Calculated properties

At the GGA-PBE level, InGaN2 in P3m1 shows a volume of 13.9 Å³/atom.
At the GFN1-xTB (tight binding) level, ordered InP$_{0.25}$As$_{0.75}$ in Pc shows a volume of 27.7 Å³/atom.